Computed values

tetragonal TaBiCa$_2$O$_6$ (P4/mmm) by SevenNet-0 (machine-learned potential) (remark: without LO-TO splitting) → highest zone-center phonon 768 cm-1
tetragonal InAgZr$_2$ (P4mm) by r2SCAN+SOC (remark: doubtful: it includes the strain energy of another functional's geometry) → formation energy -0.07 eV/atom
YBO3 (Pm-3m) by DFT-PBEsol → electron effective mass 0.51 m_e
LaYCr2O6 (P4/mmm), on the lattice of LaYTi2O6 by DFT-PBE → mean distance to the nearest neighbour 2.111 Å, mean distance from the Cr site to its 6 nearest neighbours 1.960 Å
Li2NiW2O8 (P-1), -1.5% biaxial strain in the (010) plane, other dimensions held by DFT-PBE → magnetic moment 0.15 μB/atom
δ-molybdenum mononitride (P6$_3$mc), uniaxial [0001] strain of +1.5% by DFT (LDA) → density of states within about 0.4 eV of the Fermi level 0.427 states/eV per atom
hexagonal MoW$_3$S$_8$ (P$\bar{6}$m2) by GFN1-xTB (tight binding) → volume 17.1 Å³/atom
rhombohedral manganese(II) sulfide (R$\bar{3}$m), fixed MnSe cell by DFT-PBE → magnetic moment 0.00 μB/atom